First-principles data

Within r2SCAN, Bi5Ge2O12 in C2/m, No. 12 is found to have a number of electrons in occupied 4p states per Ge atom of 0.9, an occupied Ge 4p band centre relative to the VBM of -5.34 eV, a number of electrons in occupied 2p states per O atom of 5.0 and an occupied O 2p band centre relative to the VBM of -3.29 eV. Zr on Er's site in ErPO4 in I41/amd was studied in r2SCAN with HSE06 band edges (remark: 4f levels left out), where its acceptor level (0/-1) above E_v equals 7.37 eV and its acceptor level (0/-1) below E_c equals 0.71 eV. Within r2SCAN, the 193Ir Mössbauer spectrum of AgIrS2 in R-3m, No. 166 is found to have a Mössbauer quadrupole splitting of iridium of 2.14 mm/s, a V_zz at the Ir nucleus of 13.8 ×10²¹ V/m² and an electric field gradient asymmetry η at the iridium nucleus of 0.00. N-type carriers in ordered PbZr0.8Ti0.2O3 in Cm, No. 8 was studied in HSE06 with spin–orbit coupling, where its S (600 K, doping 1e+18 cm⁻³) equals -574 μV K⁻¹, its S (600 K, doping 1e+19 cm⁻³) equals -376 μV K⁻¹, its S (600 K, doping 1e+20 cm⁻³) equals -187 μV K⁻¹ and its S (600 K, doping 1e+21 cm⁻³) equals -57 μV K⁻¹. Within HSE06, a N self-interstitial (N(i)) in YSc2N3 in P-3m1, No. 164 is found to have a double donor level (+2/+1) above E_v of 0.24 eV, a double donor level (+2/+1) below E_c of 0.67 eV, a donor level (+1/0) above E_v of 0.70 eV, a donor level (+1/0) below E_c of 0.21 eV, an acceptor level (0/-1) above E_v of 0.78 eV and an acceptor level (0/-1) below E_c of 0.13 eV. tetragonal NbAs(001) on top of D03 Fe3Al(110) was studied in r2SCAN+rVV10 (remark: the work of separation and contact potential missed their lab checks), where its work per unit area to separate the interface into two free surfaces equals 2.40 J/m^2 and its contact potential difference V_CPD equals -0.38 eV. HfNbV in Imma, No. 74 was studied in r2SCAN with spin–orbit coupling, where its local orbital moment on V for spin quantisation along the a axis equals -0.065 Bohr magnetons and its orbital moment μ_L of V for b-axis magnetisation equals -0.042 Bohr magnetons. Within r2SCAN, CuNiSe2 in Pc, No. 7 is found to have a Curie-Weiss temperature θ_CW of 58 K. Holes in Ba2SiP2 in P21/c was studied in r2SCAN with spin–orbit coupling (remark: The undoped crystal's own electrons and holes change the coefficient by 10 μV/K or more up to 10¹⁸ per cm³ at 600 K and up to 10¹⁹ at 900 K, and the second set's often at heavier doping and lower temperature too. Those values, of which some even have their sign reversed, hang on the gap, and on giving electrons and holes the same relaxation time. r2SCAN usually makes a gap too narrow. HSE06 gives these bands a gap of 0.80 eV), where its (PF/τ)_max (300 K) equals 3.9 ×10¹⁰ W/(m K² s). MnP2O6 in C2/c (at 300 K) was studied in r2SCAN+U, where its lattice thermal diffusivity α_L equals 0.56 mm²/s and its heat-capacity-weighted anharmonic linewidth-to-frequency ratio in percent equals 3.3. Within r2SCAN with spin–orbit coupling, MnCoSn4 in I422, No. 97 is found to have a magnetocrystalline anisotropy energy per unit volume of 0.22 MJ/m³ and a magnetocrystalline anisotropy energy of 0.079 meV per magnetic atom. CaMnAgP in P4/nmm was studied in r2SCAN with spin–orbit coupling, where its magnetocrystalline anisotropy energy per unit volume equals 0.10 MJ/m³ and its magnetocrystalline anisotropy energy equals 0.052 meV per magnetic atom. Within r2SCAN, Ca2Al in I4/mmm is found to have a ρ × λ (worst axis) of 41.1 ×10⁻¹⁶ Ω m². Within r2SCAN, the 193Ir Mössbauer spectrum of CaIrIn3Ga in Pmma, No. 51 is found to have a Mössbauer quadrupole splitting of iridium of -0.45 mm/s, a V_zz at the Ir nucleus of -2.69 ×10²¹ V/m² and an electric field gradient asymmetry η at the iridium nucleus of 0.69. Within r2SCAN, Pd2PtSn8 in P-1, No. 2 is found to have a V_zz at the Pt nucleus of 6.28 ×10²¹ V/m² and an electric field gradient asymmetry η at the platinum nucleus of 0.54. Sr2BiAlSe5 in Cmc21 was studied in r2SCAN+rVV10, where its root-mean-square displacement of aluminum atoms along a at 298 K equals 0.093 Å, its rms displacement of Al along the b axis at 298 K equals 0.106 Å, its Al c-axis RMS displacement at 298 K equals 0.105 Å, its root-mean-square displacement of selenium atoms along a at 298 K equals 0.097 Å, its rms displacement of Se along the b axis at 298 K equals 0.111 Å and its Se c-axis RMS displacement at 298 K equals 0.108 Å. Within r2SCAN with HSE06 band edges, S replacing N (S(N)) in Sr2NF (strontium nitride fluoride) in Fd-3m, No. 227 (in the growth regime where the defect forms most readily) (remark: further charges may be stable) is found to have a defect formation energy at mid-gap of 0.62 eV. Cr2RhB2 in Immm was studied in r2SCAN with spin–orbit coupling, where its local orbital moment on Cr for spin quantisation along the a axis equals -0.005 Bohr magnetons and its Cr orbital moment for magnetization along the c axis equals -0.005 Bohr magnetons. Within r2SCAN with HSE06 band edges, Sb on Dy's site in Dy2O3 in Ia-3 (site 8a at 0 0 0, in the growth that favours it most) is found to have a defect formation energy at mid-gap of 0.74 eV. La2AgCuO2Te2 in P-4m2, No. 115 was studied in r2SCAN (remark: signs depend on the cell's orientation), where its d31 (SHG) equals -0.63 pm/V. Within r2SCAN+rVV10, NaHgPaCl6 in P-31c, No. 163 is found to have a V_zz at the Hg nucleus of -1.78 ×10²¹ V/m² and an electric field gradient asymmetry η at the mercury nucleus of 0.00. Sr2Ni3IrSn4 in P-4m2, No. 115 was studied in r2SCAN, where its V_zz at the Ir nucleus equals -2.59 ×10²¹ V/m² and its electric field gradient asymmetry η at the iridium nucleus equals 0.00. LaYAu2Si2 in P-3m1, No. 164 was studied in r2SCAN, where its V_zz at the Au nucleus equals 43.0 ×10²¹ V/m², its electric field gradient asymmetry η at the gold nucleus equals 0.00, its magnitude of the Au quadrupole coupling constant equals 569 MHz and its highest Au NQR frequency equals 284 MHz. Hole-type charge carriers in Ta2NiSe7 in C2/m, No. 12 was studied in r2SCAN with spin–orbit coupling (remark: The undoped crystal's own electrons and holes change the coefficient by 10 μV/K or more up to 10²⁰ per cm³ at 300 K, up to 10²¹ at 600 K and up to 10²¹ at 900 K, and the second set's often at heavier doping and lower temperature too. Those values, of which some even have their sign reversed, hang on the overlap, and on giving electrons and holes the same relaxation time. r2SCAN can close a real gap. HSE06 gives these bands no gap), where its S (300 K, doping 1e+20 cm⁻³) equals -4 μV K⁻¹ and its S (300 K, doping 1e+21 cm⁻³) equals 24 μV K⁻¹.